Task: estimate the rigid-ion Morse (force field) result for cubic TiSiO4 (titanium orthosilicate) [F-43m, No. 216].
Answer: lowest Γ-point phonon frequency excluding acoustic modes (imaginary reported as negative) 80.62 cm^-1

Q: What does DFT (PBEsol) give for hexagonal Nb2P3 [P-6m2, No. 187]?
A: The lowest Γ-point phonon frequency excluding acoustic modes (imaginary reported as negative) is 137.1 cm^-1, the phonon-induced electrical resistivity parallel to the basal plane at 300 K is 49.66 micro-ohm cm, the 300 K lattice-scattering resistivity along c is 48.59 micro-ohm cm, the λ is 0.403 and the electronic MFP λ_e (T = 300 K) is 4.715 nm.

Task: estimate the DFT (PBEsol) result for YSi2NbO8 [I-4m2].
Answer: lowest Γ-point phonon frequency excluding acoustic modes (imaginary reported as negative) 109.9 cm^-1, mean electronic dielectric constant ε_∞ 4.506, isotropic average of the lattice thermal conductivity tensor at 300 K 12.71 W/m-K, lattice thermal conductivity κ_⊥ (normal to c) at 300 K 12.06 W/m-K, phonon thermal conductivity along the c-axis at 300 K 14.00 W/m-K and mean phonon thermal conductivity κ_ph at 300 K, excluding phonon-isotope scattering 12.73 W/m-K

Task: estimate the DFT (PBEsol) result for hexagonal BaNiO3 (barium nickel trioxide) [P6_3mc, No. 186] (uniaxial strain ∥ [11-20]: +3%).
Answer: lowest Γ-point phonon frequency excluding acoustic modes (imaginary reported as negative) 46.12 cm^-1